Simulation summary

| crystal | symmetry | functional | remark | Debye mean of the sound speeds [km/s] | highest sound speed in any direction [km/s] | lowest sound speed in any direction [km/s] | acoustic impedance of a polycrystal [MRayl] | least lattice thermal conductivity at 300 K by Cahill's model [W/(m K)] |
|---|---|---|---|---|---|---|---|---|
| TlPbLaSe6 | I4cm | r²SCAN | - | 1.79 | 3.77 | 1.30 | 20.2 | 0.37 |
| L21 GdPd2In | - | PBE | metallic, and in good metals electrons carry most of the heat | 1.77 | 3.63 | 1.52 | 36.2 | 0.49 |
| HeK2SiF6 | Fm-3m | r2SCAN+rVV10 | - | 2.39 | 4.63 | 1.81 | 11.5 | 0.78 |
| RbCuSb2Te4 | Cmcm | r²SCAN | - | 1.65 | 3.59 | 0.92 | 16.6 | 0.32 |
| LuNpN2 | P4/nmm | r²SCAN | metallic, and in good metals electrons carry most of the heat | 3.17 | 5.36 | 2.66 | 63.6 | 0.91 |
| BaLaTl2 | Fm-3m | r2SCAN+rVV10 | metallic, and in good metals electrons carry most of the heat | 1.52 | 2.99 | 0.96 | 22.6 | 0.29 |
| Pd2PbSn3 | R3m | PBEsol | metallic, and in good metals electrons carry most of the heat | 1.66 | 3.59 | 1.34 | 32.5 | 0.43 |
| β-ruthenium tetraphosphide | P-1 | r2SCAN+rVV10 | - | 5.40 | 8.99 | 4.18 | 39.1 | 1.25 |